Computed values

Boltzmann equation in PET-MAD, on a structure that the potential relaxed and DFT didn't gives Cu3TaSe4 [No. 215] (temperature: 300) a coherence fraction κC/κL at 300 K (MLIP, BTE) of 2.00 %, a relative weight of the four-phonon channel in the scattering of phonons that carry heat, from MLIP-based Boltzmann transport at 300 K of 15.0 %, a MFP below which phonons contribute 50% of κ_lat at 300 K (ML potential, BTE) of 193.8 nm, a lattice contribution to the a-axis thermal conductivity at 300 K (MLFF + BTE) of 5.89 W m⁻¹ K⁻¹, a MLIP-based phonon thermal conductivity in the b direction at 300 K from Boltzmann transport theory of 5.89 W m⁻¹ K⁻¹ and a lattice thermal conductivity κL in the c direction at 300 K from the phonon BTE with a machine learning interatomic potential of 5.89 W m⁻¹ K⁻¹.

Boltzmann equation in PET-MAD, on a structure that the potential relaxed and DFT didn't gives TlAgZn2As2Se6 [I222] (temperature: 300) a coherence fraction κC/κL at 300 K (MLIP, BTE) of 35.56 %, a relative weight of the four-phonon channel in the scattering of phonons that carry heat, from MLIP-based Boltzmann transport at 300 K of 13.9 %, a MFP below which phonons contribute 50% of κ_lat at 300 K (ML potential, BTE) of 5.1 nm, a lattice contribution to the a-axis thermal conductivity at 300 K (MLFF + BTE) of 0.38 W m⁻¹ K⁻¹, a MLIP-based phonon thermal conductivity in the b direction at 300 K from Boltzmann transport theory of 0.46 W m⁻¹ K⁻¹ and a lattice thermal conductivity κL in the c direction at 300 K from the phonon BTE with a machine learning interatomic potential of 0.45 W m⁻¹ K⁻¹.

Boltzmann equation in PET-MAD, on a structure that the potential relaxed and DFT didn't predicts that Sn5SeS4 [No. 36] (temperature: 300) has a coherence fraction κC/κL at 300 K (MLIP, BTE) of 12.41 %, a relative weight of the four-phonon channel in the scattering of phonons that carry heat, from MLIP-based Boltzmann transport at 300 K of 9.2 %, a MFP below which phonons contribute 50% of κ_lat at 300 K (ML potential, BTE) of 22.4 nm, a lattice contribution to the a-axis thermal conductivity at 300 K (MLFF + BTE) of 3.03 W m⁻¹ K⁻¹, a MLIP-based phonon thermal conductivity in the b direction at 300 K from Boltzmann transport theory of 0.79 W m⁻¹ K⁻¹ and a lattice thermal conductivity κL in the c direction at 300 K from the phonon BTE with a machine learning interatomic potential of 1.84 W m⁻¹ K⁻¹.

Boltzmann equation in PET-MAD, on a structure that the potential relaxed and DFT didn't predicts that AlWO4 [C2/m] (temperature: 300, grain: 50) has a coherence fraction κC/κL at 300 K (MLIP, BTE) of 1.48 %, a relative weight of the four-phonon channel in the scattering of phonons that carry heat, from MLIP-based Boltzmann transport at 300 K of 2.7 %, a MFP below which phonons contribute 50% of κ_lat at 300 K (ML potential, BTE) of 62.9 nm, a lattice contribution to the a-axis thermal conductivity at 300 K (MLFF + BTE) of 24.61 W m⁻¹ K⁻¹, a MLIP-based phonon thermal conductivity in the b direction at 300 K from Boltzmann transport theory of 42.56 W m⁻¹ K⁻¹ and a lattice thermal conductivity κL in the c direction at 300 K from the phonon BTE with a machine learning interatomic potential of 23.64 W m⁻¹ K⁻¹.

Boltzmann equation in PET-OMat, on a structure that the potential relaxed and DFT didn't predicts that Cs4TiSiAs4 [I222] (temperature: 300) has a coherence fraction κC/κL at 300 K (MLIP, BTE) of 12.91 %, a relative weight of the four-phonon channel in the scattering of phonons that carry heat, from MLIP-based Boltzmann transport at 300 K of 13.5 %, a MFP below which phonons contribute 50% of κ_lat at 300 K (ML potential, BTE) of 8.3 nm, a lattice contribution to the a-axis thermal conductivity at 300 K (MLFF + BTE) of 0.34 W m⁻¹ K⁻¹, a MLIP-based phonon thermal conductivity in the b direction at 300 K from Boltzmann transport theory of 0.25 W m⁻¹ K⁻¹ and a lattice thermal conductivity κL in the c direction at 300 K from the phonon BTE with a machine learning interatomic potential of 1.33 W m⁻¹ K⁻¹.

Boltzmann equation in PET-MAD, on a structure that the potential relaxed and DFT didn't predicts that AlGe2P [No. 160] (temperature: 300) has a coherence fraction κC/κL at 300 K (MLIP, BTE) of 0.23 %, a relative weight of the four-phonon channel in the scattering of phonons that carry heat, from MLIP-based Boltzmann transport at 300 K of 8.9 %, a MFP below which phonons contribute 50% of κ_lat at 300 K (ML potential, BTE) of 145.9 nm, a lattice contribution to the a-axis thermal conductivity at 300 K (MLFF + BTE) of 47.65 W m⁻¹ K⁻¹, a MLIP-based phonon thermal conductivity in the b direction at 300 K from Boltzmann transport theory of 47.65 W m⁻¹ K⁻¹ and a lattice thermal conductivity κL in the c direction at 300 K from the phonon BTE with a machine learning interatomic potential of 34.49 W m⁻¹ K⁻¹.

Boltzmann equation in PET-MAD, on a structure that the potential relaxed and DFT didn't predicts that Mg3SeS2 [No. 44] (temperature: 300) has a coherence fraction κC/κL at 300 K (MLIP, BTE) of 0.62 %, a relative weight of the four-phonon channel in the scattering of phonons that carry heat, from MLIP-based Boltzmann transport at 300 K of 8.3 %, a MFP below which phonons contribute 50% of κ_lat at 300 K (ML potential, BTE) of 80.5 nm, a lattice contribution to the a-axis thermal conductivity at 300 K (MLFF + BTE) of 22.19 W m⁻¹ K⁻¹, a MLIP-based phonon thermal conductivity in the b direction at 300 K from Boltzmann transport theory of 15.10 W m⁻¹ K⁻¹ and a lattice thermal conductivity κL in the c direction at 300 K from the phonon BTE with a machine learning interatomic potential of 15.69 W m⁻¹ K⁻¹.

Boltzmann equation in PET-MAD, on a structure that the potential relaxed and DFT didn't gives SrPd3O6 [No. 65] (temperature: 300) a coherence fraction κC/κL at 300 K (MLIP, BTE) of 0.78 %, a relative weight of the four-phonon channel in the scattering of phonons that carry heat, from MLIP-based Boltzmann transport at 300 K of 5.7 %, a MFP below which phonons contribute 50% of κ_lat at 300 K (ML potential, BTE) of 131.7 nm, a lattice contribution to the a-axis thermal conductivity at 300 K (MLFF + BTE) of 27.87 W m⁻¹ K⁻¹, a MLIP-based phonon thermal conductivity in the b direction at 300 K from Boltzmann transport theory of 24.93 W m⁻¹ K⁻¹ and a lattice thermal conductivity κL in the c direction at 300 K from the phonon BTE with a machine learning interatomic potential of 30.67 W m⁻¹ K⁻¹.

Boltzmann equation in PET-MAD, on a structure that the potential relaxed and DFT didn't gives CuTcO4 [Cmcm] (temperature: 300) a coherence fraction κC/κL at 300 K (MLIP, BTE) of 15.75 %, a relative weight of the four-phonon channel in the scattering of phonons that carry heat, from MLIP-based Boltzmann transport at 300 K of 17.3 %, a MFP below which phonons contribute 50% of κ_lat at 300 K (ML potential, BTE) of 7.8 nm, a lattice contribution to the a-axis thermal conductivity at 300 K (MLFF + BTE) of 2.00 W m⁻¹ K⁻¹, a MLIP-based phonon thermal conductivity in the b direction at 300 K from Boltzmann transport theory of 1.96 W m⁻¹ K⁻¹ and a lattice thermal conductivity κL in the c direction at 300 K from the phonon BTE with a machine learning interatomic potential of 1.34 W m⁻¹ K⁻¹.

Boltzmann equation in PET-MAD, on a structure that the potential relaxed and DFT didn't predicts that Mg2ZnF6 [No. 162] (temperature: 300) has a coherence fraction κC/κL at 300 K (MLIP, BTE) of 7.00 %, a relative weight of the four-phonon channel in the scattering of phonons that carry heat, from MLIP-based Boltzmann transport at 300 K of 7.0 %, a MFP below which phonons contribute 50% of κ_lat at 300 K (ML potential, BTE) of 17.6 nm, a lattice contribution to the a-axis thermal conductivity at 300 K (MLFF + BTE) of 8.08 W m⁻¹ K⁻¹, a MLIP-based phonon thermal conductivity in the b direction at 300 K from Boltzmann transport theory of 8.08 W m⁻¹ K⁻¹ and a lattice thermal conductivity κL in the c direction at 300 K from the phonon BTE with a machine learning interatomic potential of 7.05 W m⁻¹ K⁻¹.

Boltzmann equation in PET-MAD, on a structure that the potential relaxed and DFT didn't gives MgPtO3 [No. 161] (temperature: 300) a coherence fraction κC/κL at 300 K (MLIP, BTE) of 0.64 %, a relative weight of the four-phonon channel in the scattering of phonons that carry heat, from MLIP-based Boltzmann transport at 300 K of 3.4 %, a MFP below which phonons contribute 50% of κ_lat at 300 K (ML potential, BTE) of 149.0 nm, a lattice contribution to the a-axis thermal conductivity at 300 K (MLFF + BTE) of 37.49 W m⁻¹ K⁻¹, a MLIP-based phonon thermal conductivity in the b direction at 300 K from Boltzmann transport theory of 37.49 W m⁻¹ K⁻¹ and a lattice thermal conductivity κL in the c direction at 300 K from the phonon BTE with a machine learning interatomic potential of 45.05 W m⁻¹ K⁻¹.

In experiments on CdSnP2 (chalcopyrite, I-42d), the thermal conductivity is 14 W/(m K) (300 K). Boltzmann equation in PET-MAD, on a structure that the potential relaxed and DFT didn't gives CdSnP2 [P-4m2] (temperature: 300) a coherence fraction κC/κL at 300 K (MLIP, BTE) of 0.12 %, a relative weight of the four-phonon channel in the scattering of phonons that carry heat, from MLIP-based Boltzmann transport at 300 K of 18.8 %, a MFP below which phonons contribute 50% of κ_lat at 300 K (ML potential, BTE) of 212.4 nm, a lattice contribution to the a-axis thermal conductivity at 300 K (MLFF + BTE) of 21.40 W m⁻¹ K⁻¹, a MLIP-based phonon thermal conductivity in the b direction at 300 K from Boltzmann transport theory of 21.40 W m⁻¹ K⁻¹ and a lattice thermal conductivity κL in the c direction at 300 K from the phonon BTE with a machine learning interatomic potential of 20.14 W m⁻¹ K⁻¹.

Boltzmann equation in PET-MAD, on a structure that the potential relaxed and DFT didn't predicts that CaBeF4 [I41/a] (temperature: 300) has a coherence fraction κC/κL at 300 K (MLIP, BTE) of 8.89 %, a relative weight of the four-phonon channel in the scattering of phonons that carry heat, from MLIP-based Boltzmann transport at 300 K of 7.4 %, a MFP below which phonons contribute 50% of κ_lat at 300 K (ML potential, BTE) of 10.7 nm, a lattice contribution to the a-axis thermal conductivity at 300 K (MLFF + BTE) of 5.86 W m⁻¹ K⁻¹, a MLIP-based phonon thermal conductivity in the b direction at 300 K from Boltzmann transport theory of 5.86 W m⁻¹ K⁻¹ and a lattice thermal conductivity κL in the c direction at 300 K from the phonon BTE with a machine learning interatomic potential of 3.72 W m⁻¹ K⁻¹.

Boltzmann equation in PET-MAD, on a structure that the potential relaxed and DFT didn't predicts that Hf6O6N6Te [No. 148] (temperature: 300) has a coherence fraction κC/κL at 300 K (MLIP, BTE) of 7.49 %, a relative weight of the four-phonon channel in the scattering of phonons that carry heat, from MLIP-based Boltzmann transport at 300 K of 5.2 %, a MFP below which phonons contribute 50% of κ_lat at 300 K (ML potential, BTE) of 48.1 nm, a lattice contribution to the a-axis thermal conductivity at 300 K (MLFF + BTE) of 6.99 W m⁻¹ K⁻¹, a MLIP-based phonon thermal conductivity in the b direction at 300 K from Boltzmann transport theory of 6.99 W m⁻¹ K⁻¹ and a lattice thermal conductivity κL in the c direction at 300 K from the phonon BTE with a machine learning interatomic potential of 7.27 W m⁻¹ K⁻¹.

Boltzmann equation in PET-MAD, on a structure that the potential relaxed and DFT didn't predicts that CuBe2GaTe4 [I-4] (temperature: 300) has a coherence fraction κC/κL at 300 K (MLIP, BTE) of 0.26 %, a relative weight of the four-phonon channel in the scattering of phonons that carry heat, from MLIP-based Boltzmann transport at 300 K of 9.1 %, a MFP below which phonons contribute 50% of κ_lat at 300 K (ML potential, BTE) of 273.4 nm, a lattice contribution to the a-axis thermal conductivity at 300 K (MLFF + BTE) of 18.42 W m⁻¹ K⁻¹, a MLIP-based phonon thermal conductivity in the b direction at 300 K from Boltzmann transport theory of 18.42 W m⁻¹ K⁻¹ and a lattice thermal conductivity κL in the c direction at 300 K from the phonon BTE with a machine learning interatomic potential of 16.74 W m⁻¹ K⁻¹.

Boltzmann equation in PET-MAD, on a structure that the potential relaxed and DFT didn't gives AgAlGe2P4 [No. 121] (temperature: 300) a coherence fraction κC/κL at 300 K (MLIP, BTE) of 0.89 %, a relative weight of the four-phonon channel in the scattering of phonons that carry heat, from MLIP-based Boltzmann transport at 300 K of 9.2 %, a MFP below which phonons contribute 50% of κ_lat at 300 K (ML potential, BTE) of 166.4 nm, a lattice contribution to the a-axis thermal conductivity at 300 K (MLFF + BTE) of 12.21 W m⁻¹ K⁻¹, a MLIP-based phonon thermal conductivity in the b direction at 300 K from Boltzmann transport theory of 12.21 W m⁻¹ K⁻¹ and a lattice thermal conductivity κL in the c direction at 300 K from the phonon BTE with a machine learning interatomic potential of 9.72 W m⁻¹ K⁻¹.

Boltzmann equation in PET-MAD, on a structure that the potential relaxed and DFT didn't gives MgCdSb4 [F222] (temperature: 300) a coherence fraction κC/κL at 300 K (MLIP, BTE) of 1.92 %, a relative weight of the four-phonon channel in the scattering of phonons that carry heat, from MLIP-based Boltzmann transport at 300 K of 14.8 %, a MFP below which phonons contribute 50% of κ_lat at 300 K (ML potential, BTE) of 61.0 nm, a lattice contribution to the a-axis thermal conductivity at 300 K (MLFF + BTE) of 2.04 W m⁻¹ K⁻¹, a MLIP-based phonon thermal conductivity in the b direction at 300 K from Boltzmann transport theory of 2.41 W m⁻¹ K⁻¹ and a lattice thermal conductivity κL in the c direction at 300 K from the phonon BTE with a machine learning interatomic potential of 2.71 W m⁻¹ K⁻¹.

Boltzmann equation in PET-MAD, on a structure that the potential relaxed and DFT didn't gives NaNbO2 [P63/mmc] (temperature: 300) a coherence fraction κC/κL at 300 K (MLIP, BTE) of 0.64 %, a relative weight of the four-phonon channel in the scattering of phonons that carry heat, from MLIP-based Boltzmann transport at 300 K of 8.6 %, a MFP below which phonons contribute 50% of κ_lat at 300 K (ML potential, BTE) of 42.3 nm, a lattice contribution to the a-axis thermal conductivity at 300 K (MLFF + BTE) of 38.04 W m⁻¹ K⁻¹, a MLIP-based phonon thermal conductivity in the b direction at 300 K from Boltzmann transport theory of 38.04 W m⁻¹ K⁻¹ and a lattice thermal conductivity κL in the c direction at 300 K from the phonon BTE with a machine learning interatomic potential of 7.71 W m⁻¹ K⁻¹.

Boltzmann equation in PET-MAD, on a structure that the potential relaxed and DFT didn't predicts that Ba11GaAs9 [No. 45] (temperature: 300) has a coherence fraction κC/κL at 300 K (MLIP, BTE) of 46.49 %, a relative weight of the four-phonon channel in the scattering of phonons that carry heat, from MLIP-based Boltzmann transport at 300 K of 10.2 %, a MFP below which phonons contribute 50% of κ_lat at 300 K (ML potential, BTE) of 22.7 nm, a lattice contribution to the a-axis thermal conductivity at 300 K (MLFF + BTE) of 0.49 W m⁻¹ K⁻¹, a MLIP-based phonon thermal conductivity in the b direction at 300 K from Boltzmann transport theory of 0.44 W m⁻¹ K⁻¹ and a lattice thermal conductivity κL in the c direction at 300 K from the phonon BTE with a machine learning interatomic potential of 0.47 W m⁻¹ K⁻¹.

Boltzmann equation in PET-MAD, on a structure that the potential relaxed and DFT didn't predicts that MgBeTe2 [No. 122] (temperature: 300) has a coherence fraction κC/κL at 300 K (MLIP, BTE) of 0.77 %, a relative weight of the four-phonon channel in the scattering of phonons that carry heat, from MLIP-based Boltzmann transport at 300 K of 14.0 %, a MFP below which phonons contribute 50% of κ_lat at 300 K (ML potential, BTE) of 111.0 nm, a lattice contribution to the a-axis thermal conductivity at 300 K (MLFF + BTE) of 18.04 W m⁻¹ K⁻¹, a MLIP-based phonon thermal conductivity in the b direction at 300 K from Boltzmann transport theory of 18.04 W m⁻¹ K⁻¹ and a lattice thermal conductivity κL in the c direction at 300 K from the phonon BTE with a machine learning interatomic potential of 15.71 W m⁻¹ K⁻¹.

Boltzmann equation in PET-MAD, on a structure that the potential relaxed and DFT didn't gives Zn2AsI [Pna21] (temperature: 300) a coherence fraction κC/κL at 300 K (MLIP, BTE) of 42.45 %, a relative weight of the four-phonon channel in the scattering of phonons that carry heat, from MLIP-based Boltzmann transport at 300 K of 14.4 %, a MFP below which phonons contribute 50% of κ_lat at 300 K (ML potential, BTE) of 9.4 nm, a lattice contribution to the a-axis thermal conductivity at 300 K (MLFF + BTE) of 0.63 W m⁻¹ K⁻¹, a MLIP-based phonon thermal conductivity in the b direction at 300 K from Boltzmann transport theory of 0.55 W m⁻¹ K⁻¹ and a lattice thermal conductivity κL in the c direction at 300 K from the phonon BTE with a machine learning interatomic potential of 0.67 W m⁻¹ K⁻¹.

Boltzmann equation in PET-MAD, on a structure that the potential relaxed and DFT didn't predicts that MgHgAu4O8 [P2/c] (temperature: 300) has a coherence fraction κC/κL at 300 K (MLIP, BTE) of 19.46 %, a relative weight of the four-phonon channel in the scattering of phonons that carry heat, from MLIP-based Boltzmann transport at 300 K of 13.3 %, a MFP below which phonons contribute 50% of κ_lat at 300 K (ML potential, BTE) of 7.9 nm, a lattice contribution to the a-axis thermal conductivity at 300 K (MLFF + BTE) of 2.18 W m⁻¹ K⁻¹, a MLIP-based phonon thermal conductivity in the b direction at 300 K from Boltzmann transport theory of 2.06 W m⁻¹ K⁻¹ and a lattice thermal conductivity κL in the c direction at 300 K from the phonon BTE with a machine learning interatomic potential of 2.12 W m⁻¹ K⁻¹.

Experimentally, In0.5Ga0.5As (alloy, F-43m) has a thermal conductivity of 0.05 W/(cm K) (polycrystal, lattice part, minimum of the alloy series). Boltzmann equation in PET-MAD, on a structure that the potential relaxed and DFT didn't predicts that InGaAs2 [No. 122] (temperature: 300) has a coherence fraction κC/κL at 300 K (MLIP, BTE) of 1.08 %, a relative weight of the four-phonon channel in the scattering of phonons that carry heat, from MLIP-based Boltzmann transport at 300 K of 9.3 %, a MFP below which phonons contribute 50% of κ_lat at 300 K (ML potential, BTE) of 231.2 nm, a lattice contribution to the a-axis thermal conductivity at 300 K (MLFF + BTE) of 16.28 W m⁻¹ K⁻¹, a MLIP-based phonon thermal conductivity in the b direction at 300 K from Boltzmann transport theory of 16.28 W m⁻¹ K⁻¹ and a lattice thermal conductivity κL in the c direction at 300 K from the phonon BTE with a machine learning interatomic potential of 14.79 W m⁻¹ K⁻¹.

Boltzmann equation in PET-OMat, on a structure that the potential relaxed and DFT didn't gives Dy2Sn2O7 [No. 227] (temperature: 300) a coherence fraction κC/κL at 300 K (MLIP, BTE) of 21.87 %, a relative weight of the four-phonon channel in the scattering of phonons that carry heat, from MLIP-based Boltzmann transport at 300 K of 13.0 %, a MFP below which phonons contribute 50% of κ_lat at 300 K (ML potential, BTE) of 16.1 nm, a lattice contribution to the a-axis thermal conductivity at 300 K (MLFF + BTE) of 2.49 W m⁻¹ K⁻¹, a MLIP-based phonon thermal conductivity in the b direction at 300 K from Boltzmann transport theory of 2.49 W m⁻¹ K⁻¹ and a lattice thermal conductivity κL in the c direction at 300 K from the phonon BTE with a machine learning interatomic potential of 2.49 W m⁻¹ K⁻¹.